| crystal | space group | case | method | remark | Debye temperature ΘD from the average sound velocity [K] | observed |
|---|---|---|---|---|---|---|
| ordered AuBSTe0.5Se0.5 | C2, monoclinic | - | DFT-PBEsol | - | 274.5 | - |
| Ag3InAl2Se6 | I-42d, tetragonal | - | MACE-MPA-0 (machine-learned potential) | - | 192.2 | - |
| MgTa2S4 | Imm2, orthorhombic | at 4 GPa | DFT-r2SCAN | - | 282.1 | - |
| MoAs | Cmcm | on the lattice of NbAs | DFT-PBEsol | - | 311.3 | - |
| Sc3Ru2Zn4 | C2/m, monoclinic | - | DFT-r2SCAN | - | 306.4 | - |
| EuI2 | Pnma | - | DFT-PBEsol | - | 126.9 | - |
| TiCoAgAl | I-4m2 | - | HSE12s | doubtful: it relaxed to a cell whose proportions differ from the given one's by over 8% | 296.2 | - |
| Rb4IrS4 | C2/m | on the lattice of Cs4IrS4 | DFT-r2SCAN | - | 129.3 | - |
| CaSF | C2/m, monoclinic | - | DFT-HSE06 | - | 318.5 | - |
| SbNi2GaO6 | R3, rhombohedral | - | DFT-PBEsol | - | 542.5 | - |
| Sr3Ge2O7 | I4/mmm, tetragonal | - | rigid-ion Morse (force field) | - | 507.7 | - |
| Co2NiCuAl4 | Amm2, orthorhombic | - | DFT-r2SCAN | - | 557.9 | - |
| Hf2W | C2/m, monoclinic | - | DFT-PBEsol | - | 263.6 | - |
| ScHfPt4Si2 | Amm2, orthorhombic | - | DFT-PBEsol | - | 332.5 | - |
| KSnS2 | R-3m, rhombohedral | - | DFT-PBEsol | - | 237.9 | - |
| Cu3AgAl4O8 | R-3m, rhombohedral | - | DFT-r2SCAN | - | 596.7 | - |
| Pt2NiCu3 | C2/m | - | DFT-r2SCAN | - | 334.6 | - |
| PbZn2O3 | Immm, orthorhombic | in the BaZn2O3 lattice | DFT-HSE06 | - | 315.4 | - |
| Rb2CaF2I2 | I4/mmm, tetragonal | - | PBEsol+D3 | - | 207.2 | - |
| Zr2CdN | Cmcm, orthorhombic | - | DFT-r2SCAN | - | 423.8 | - |
| ScTiTaO6 | P-31c, trigonal | - | DFT-PBEsol | - | 576.1 | - |
| gamma-molybdenum monocarbide | - | - | DFT-HSE06 | - | 850.9 | MoC (phase not stated): Debye temperature = 620 K |
| InAl3BP5 | Cm, monoclinic | - | MACE-MPA-0 (machine-learned potential) | - | 441.9 | - |
| Y3Co3Ge | Cmcm, orthorhombic | - | DFT-r2SCAN | - | 271.3 | - |
| B2 RhFe | Pm-3m | - | DFT (LDA) | - | 383.2 | - |
| Ba4RuAu | C2/m, monoclinic | - | DFT-PBEsol | - | 101.0 | - |
| CdSc2SnO6 | R3, rhombohedral | in the MgSc2SnO6 lattice | DFT-PBEsol | - | 488.1 | - |
| ZnPtF6 | R-3, rhombohedral | - | DFT-r2SCAN | - | 295.2 | - |
| RuGe2 | P4/mmm | - | DFT-PBEsol | - | 383.5 | - |
| BaAg2ZnSn | Imm2, orthorhombic | - | DFT-PBEsol | - | 185.2 | - |
| Ba3Sr3SnPb2Ge3 | C2 | - | DFT-r2SCAN | - | 196.5 | - |
| InB4N5 | I-4, tetragonal | - | DFT-PBEsol | - | 1100 | - |